Calculated properties

Crystal & Space group & Case & Theory & Remark & Result \\
\hline
rhombohedral Sm & - & - & r²SCAN, with independent particles & - & film extinction coefficient at 365 nm 3.06; film n at 365 nm 1.64 \\
tetragonal BeZnSn$_2$As$_4$ & I-42m & - & HSE06 & - & lattice contribution to the thermal conductivity at 300 K, maximum over all directions (Boltzmann transport, HSE06) 22.42 W/m-K \\
Na2Sb4O7 & C2/c & - & r²SCANh & without LO-TO splitting & highest-frequency Γ mode without LO–TO splitting 732 cm^-1 \\
AlB2-type TiB2 & P6/mmm & (11-22) surface & r²SCAN & - & surface energy per unit area 3.4 J/m² \\
orthorhombic CaSn$_2$O$_5$ & Pbam & - & HSE06 & - & mean atomic volume 13 Å³/atom \\
orthorhombic Fe$_3$P$_6$O$_{20}$ & C222$_1$ & - & r²SCAN+U & the magnetic order is undecided & magnetic moment per atom 0.2 μ_B/atom \\
orthorhombic In$_5$As$_3$S$_3$ & Pmm2 & - & r²SCAN+rVV10 & - & largest eigenvalue of κ$_{lat}$ (r2SCAN, phonon BTE, T = 300 K) 6.33 W/m-K; relative increase in κ$_{ph}$ at T = 300 K with all elements monoisotopic (r²SCAN including dispersion forces) 0.27 % \\
La2ZnBi4 & P-4m2 & - & r²SCAN & - & bulk modulus 54 GPa \\